interstitial H in amorphous In-Ga oxide (In:Ga = 2:1), 180-atom sample no. 2, Fermi level at the conduction band minimum, against ½H2 by DFT-HSE06 (remark: a learned potential made the glass; not checked against measurements; includes a lasting rearrangement of the glass) => formation energy of the charge -1 defect at its most stable site as an OH group with two electrons trapped alongside 0.63 eV
interstitial H in amorphous In-Zn oxide (In:Zn = 1:2), 156-atom sample no. 1, Fermi level at the conduction band minimum, against ½H2 by DFT-r2SCAN (remark: a learned potential made the glass; not checked against measurements) => formation energy E^f[X^q] of the lowest-energy site, q = +1 -1.31 eV, minimum formation energy across sites in the -1 charge state, excluding non-hydride configurations at -1 1.13 eV
H interstitial defect in a low-density amorphous InGaZnO4 network (5.53 g cm⁻³), N = 168 atoms, sample 4, E_F − E_CBM = 0, with respect to ½H2 by DD-PBE0 (remark: a learned potential made the glass; not checked against measurements) => minimum formation energy across sites in the -1 charge state, excluding non-hydride configurations at -1 -0.03 eV
H interstitial in amorphous In-Zn-O (In:Zn = 5:1), N = 174 atoms, sample 4, E_F − E_CBM = 0, with respect to ½H2 by HISS (remark: a learned potential made the glass; not checked against measurements) => formation energy E^f[X^q] of the lowest-energy site, q = +1 -1.27 eV, minimum formation energy across sites in the -1 charge state, excluding non-hydride configurations at -1 0.67 eV
an O vacancy in amorphous Ga-Zn oxide (Ga:Zn = 1:5), 150-atom sample no. 2, Fermi level at the conduction band minimum, against ½O2 by DD-PBE0 (remark: a learned potential made the glass; not checked against measurements; corrected for the glass's own relaxation) => formation energy E^f[X^q] of the lowest-energy site, q = 0 2.46 eV
oxygen vacancy in amorphous In–Ga–O (In:Ga = 1:5), N = 180 atoms, sample 5, E_F − E_CBM = 0, with respect to ½O2 by DD-PBE0 (remark: a learned potential made the glass; not checked against measurements; corrected for the glass's own relaxation) => formation energy E^f[X^q] of the lowest-energy site, q = +2 4.03 eV, formation energy E^f[X^q] of the lowest-energy site, q = 0 2.58 eV
hydrogen interstitial (H_i) in a-In-Ga-Zn-O with In:Ga:Zn = 1:1:4, N = 156 atoms, sample 3, E_F − E_CBM = 0, with respect to ½H2 by DFT-r2SCAN (remark: a learned potential made the glass; not checked against measurements) => formation energy E^f[X^q] of the lowest-energy site, q = +1 -1.14 eV, minimum formation energy across sites in the -1 charge state, excluding non-hydride configurations at -1 0.85 eV
hydrogen interstitial (H_i) in a-In-Ga-Zn-O with In:Ga:Zn = 2:1:2, N = 161 atoms, sample 7, E_F − E_CBM = 0, with respect to ½H2 by HISS (remark: a learned potential made the glass; not checked against measurements) => formation energy E^f[X^q] of the lowest-energy site, q = +1 -1.13 eV, minimum formation energy across sites in the -1 charge state, excluding non-hydride configurations at -1 0.42 eV